- Ba2Au4Zn3Al (space group #115): DFT (r2SCAN) optical dielectric constant (real part, 633 nm) -11, Im(ε) at 633 nm 17